Calculated properties

Co₂RhW [P4/mmm] by DFT-PBEsol -> volume 12 Å³ per atom
RuIrSi₂ [Pmn2₁], in the IrNiSi₂ lattice by DFT (LDA) -> density of states within about 0.2 eV of the Fermi level 0.710 states/eV per atom
ordered In₀.₂Ga₀.₂Al₀.₆P [Imm2], -1.2% isotropic strain within the (010) plane by DFT-PBEsol -> calculated smallest direct gap 1.240 eV
GaBaLiF₆ [P312] by DFT-PBE -> density 3.967 g/cm³, mean distance to the nearest neighbour 2.026 Å